Calculated properties

crystal & case & theory & remark & lower limit of the common logarithm of the Cu(111)-to-Al2O3 uptake-rate ratio at 150 °C & lower limit of the common logarithm of the Cu(111)-to-Al2O3 uptake-rate ratio at 250 °C & lower limit of the common logarithm of the Cu(111)-to-Al2O3 uptake-rate ratio at 350 °C & orders of magnitude by which uptake on Cu(111) is faster than on Al2O3 at 150 °C, upper limit & orders of magnitude by which uptake on Cu(111) is faster than on Al2O3 at 250 °C, upper limit & orders of magnitude by which uptake on Cu(111) is faster than on Al2O3 at 350 °C, upper limit \\
\hline
bare copper(111) versus amorphous Al2O3, OH coverage 7.2 nm⁻² & initial uptake of dichlorobis(cyclopentadienyl)hafnium with no inhibitor, partial pressure of the precursor: 10 Pa & transition-state theory on rev-vdW-DF2//r2SCAN+rVV10 (no better than guessing on published processes) & this method missed its lab check on sticking probabilities; first steps on ideal surfaces, not a film's selectivity; one patch of a glass that a learned potential made; the limits are for a further step that takes 1 s or no time; the slab has a lower form; this approach missed its lab check on selectivity; uptake on Cu(111) may be too high & -10.2 & -10.7 & -9.8 & -3.3 & -3.7 & -3.8 \\